[PBEsol] tetragonal SrAg₂As₂ (100) (P4/nmm, no. 129), t_film = 6.6 Å: surface formation energy = 0.78 J m-2
[Buckingham (force field)] orthorhombic TiO₂ (010) (Pnma, no. 62), t_film = 7.5 Å (remark: doubtful): surface formation energy = 0.89 J m-2 [measured: TiO2 (rutile, P42/mnm): mean surface energy 2.2 J/m² (calorimetry)]
[SevenNet-0 (machine-learned potential)] cubic CeTe (001) (Fm3̄m, no. 225), t_film = 12.5 Å: surface formation energy = 0.33 J m-2
[PBEsol] orthorhombic Ta₂WSi₆ (001) (C222, no. 21), t_film = 13.0 Å: surface formation energy = 2.48 J m-2
[PBE] hexagonal Mn₃Ir (0001) (P6₃/mmc, no. 194), t_film = 4.0 Å (remark: doubtful): surface formation energy = 2.53 J m-2
[r²SCAN] monoclinic Pb₂O₃ (010) (P2₁/c, no. 14), t_film = 5.8 Å (remark: doubtful: it includes the strain energy of another functional's geometry): surface formation energy = 0.60 J m-2
[PET-OMAD-S+D3(BJ) (machine-learned potential)] tetragonal Na₃VO₄ (100) (I4̄2m, no. 121), t_film = 10.0 Å: surface formation energy = 1.02 J m-2
[PBEsol] cubic EuS (001) (Fm3̄m, no. 225), t_film = 8.6 Å: surface formation energy = 0.59 J m-2
[PET-OMat-S (machine-learned potential)] tetragonal WSi₂ (110), t_film = 9.1 Å: surface formation energy = 2.05 J m-2
[MACE-MPA-0 (machine-learned potential)] trigonal TiWTaC₃ (112̄0) (P3m1, no. 156), t_film = 4.6 Å: surface formation energy = 2.85 J m-2
[r²SCAN] Al2NP (P3m1), (11-20) surface, 3.5 Å film: surface formation energy = 0.43 J m-2
[r²SCAN] cinnabar CdTe (P3121), (10-10) surface, 5.2 Å film (remark: doubtful: it includes the strain energy of another functional's geometry): surface formation energy = 0.28 J m-2
[MEAM (force field)] α-Ti (P63/mmc), (11-20) surface, 5.9 Å film: surface formation energy = 2.34 J m-2 [measured: Ti (P63/mmc): mean surface energy 1.7 J/m²]
[PBE] trigonal WMo₂CrN₄ (112̄0) (P3̄m1, no. 164), t_film = 4.2 Å (remark: doubtful: it includes the strain energy of another functional's geometry): surface formation energy = 2.34 J m-2
[PBEsol] hexagonal Mg₂PCl (112̄0) (P6̄m2, no. 187), t_film = 9.0 Å: surface formation energy = 0.20 J m-2
[PBE+D4] monoclinic NaAuO₂ (100) (C2/m, no. 12), t_film = 6.0 Å (remark: doubtful: it includes the strain energy of another functional's geometry): surface formation energy = 0.41 J m-2
[LDA] rhombohedral Li₄AuCuSb₂ (112̄0) (R3m, no. 160), t_film = 4.5 Å (remark: doubtful: it includes the strain energy of another functional's geometry): surface formation energy = 0.73 J m-2
[PBE] orthorhombic SnS (010) (Pnma, no. 62), t_film = 4.0 Å (remark: doubtful: it includes the strain energy of another functional's geometry): surface formation energy = 0.22 J m-2
[r²SCAN] rhombohedral RhCo (101̄0) (R3̄m, no. 166), t_film = 4.6 Å (remark: doubtful: it includes the strain energy of another functional's geometry): surface formation energy = 2.30 J m-2
[PBE] tetragonal LiCu₂P₂ (100) (I4/mmm, no. 139), t_film = 7.8 Å: surface formation energy = 0.68 J m-2
[r²SCAN] WGeSi (Cmcm), (010) surface, 16.1 Å film (remark: doubtful: it includes the strain energy of another functional's geometry): surface formation energy = 2.02 J m-2
[AM05] orthorhombic SrCu₂O₃ (100) (Pmmn, no. 59), t_film = 7.9 Å (remark: doubtful: it includes the strain energy of another functional's geometry): surface formation energy = 0.93 J m-2
[r²SCAN] orthorhombic ordered Ta₀.₅Nb₀.₅N (100) (Imm2, no. 44), t_film = 4.4 Å (remark: doubtful: it includes the strain energy of another functional's geometry): surface formation energy = 3.37 J m-2
[MACE-MPA-0 (machine-learned potential)] Pt2Mo-type VNi2 (Immm), (010) surface, 8.9 Å film: surface formation energy = 2.88 J m-2
[PBEsol] trigonal InGaAlN₃ (112̄0) (P3m1, no. 156), t_film = 4.9 Å: surface formation energy = 1.76 J m-2
[PBEsol] monoclinic YSc₄N₅ (100) (C2/m, no. 12), t_film = 4.6 Å: surface formation energy = 3.34 J m-2
[PBE+D3] orthorhombic Mg₂ZnO₃ (001) (Immm, no. 71), t_film = 17.9 Å (remark: doubtful: it includes the strain energy of another functional's geometry): surface formation energy = 2.51 J m-2
[PBEsol] rhombohedral ordered ZnSe₀.₂Te₀.₈ (112̄0) (R3m, no. 160), t_film = 8.5 Å: surface formation energy = 0.31 J m-2
[MEAM (force field)] hexagonal close-packed Ir (101̄0), t_film = 9.5 Å: surface formation energy = 2.86 J m-2
[PBE] beta-Si₃N₄ (0001) (P6₃/m, no. 176), t_film = 7.3 Å: surface formation energy = 2.69 J m-2 [measured: Si3N4 (phase not stated): mean surface energy 1.8 J/m² (powder, clean, not oxidised)]
[MACE-MPA-0 (machine-learned potential)] tetragonal KInTe₂ (101) (I4/mcm, no. 140), t_film = 8.3 Å: surface formation energy = 0.29 J m-2
[BLYP] rhombohedral AuAg₃ (112̄0) (R3̄m, no. 166), t_film = 5.7 Å (remark: doubtful: it includes the strain energy of another functional's geometry): surface formation energy = 0.68 J m-2